Calculated properties

AM05 predicts that AsCdLuS in R3m has a m_e* of 0.20 mₑ.
hybrid DFT (HSE06) predicts that ordered Ga0.25Al0.75P0.5As0.5 in Pmm2 (under 1.5 GPa pressure) has a calculated band gap E_g of 2.08 eV.